Q: What does HSE give for TaReSi (tantalum rhenium silicide) in P-62m?
A: The D(E) averaged from about 0.2 eV below to about 0.2 eV above E$_{F}$ is 0.521 states/eV per atom.

Q: What does HSE give for the (010) facet of La-Ni-Ga compound La$_{3}$Ni$_{4}$Ga$_{2}$ in C2/m (thickness t = 4.2 Å)?
A: The D(E) averaged from about 0.2 eV below to about 0.2 eV above E$_{F}$ is 0.544 states/eV per atom.